Simulation summary

crystal; space group; system; method; result
Na2PbMnBr6; R3; S substituting for Br (site 1 of 2), 1 in 18; r2SCAN+rVV10; "net spin moment of the cell 14 μB; largest spin moment on one atom 4.595 μB"
Hf2Sn3Se10; C2/m; 2D sheet, 1 layer; rVV10; "mean distance to the nearest neighbour 2.728 Å; height between the outermost atoms 3.336 Å; lattice constant a 3.818 Å; lattice constant b 17.10 Å"